Simulation summary

O vacancy with 2 Al in place of Zr and Hf beside it near the interface of orthorhombic Hf0.5Zr0.5O2(100) on amorphous SiO2, in orthorhombic Hf0.5Zr0.5O2, 0.7 Å from interface 1 / HSE06 (remark: one site in one model; a metastable level; includes a wider rearrangement of the stack; this method missed its lab check) / transition level above valence band of orthorhombic Hf0.5Zr0.5O2 (-1/-2) 4.78 eV